Calculated properties

SiClF2 [P-1]
functional: r2SCAN+rVV10
volume: 19.0 A^3/atom